DFT results

With BLYP, we obtain for a neutral missing tantalum atom in TaNb4TiC3 (space group Cm, no. 8) (supercell of 36 atoms) a mean density of states in a window of roughly ±0.4 eV centred on EF of 0.586 states/eV per atom.
Calculations on an antimony-for-tin substitution in IrSn2 (space group Fm-3m, no. 225) (substitution level 1/16) with DFT (PBEsol) yield a mean density of states in a window of roughly ±0.4 eV centred on EF of 0.428 states/eV per atom.